First-principles data

Q: What does PBEsol+SOC give for tetragonal Eu4OSb2 (I4/mmm, No. 139)?
A: The average DOS within approximately ±0.2 eV of the Fermi level is 1.643 states/eV per atom, the highest spin moment of any atom is 6.595 μB and the maximum absolute local orbital moment is 0.288 μB.

Task: estimate the HSE06 result for rhombohedral C5Si4Ti (R3m, No. 160).
Answer: calculated bandgap energy 1.73 eV

Task: estimate the HSEsol result for tetragonal CuF4Sr (I4/mcm, No. 140).
Answer: magnetic moment per atom 0.17 μB per atom

Q: What does HSE06 give for TeSeO4 (C2221) (remark: doubtful: it includes the strain energy of another functional's geometry)?
A: The ΔE_mix vs. P41212 TeO2 and P41212 SeO2 is 11.87 meV per atom.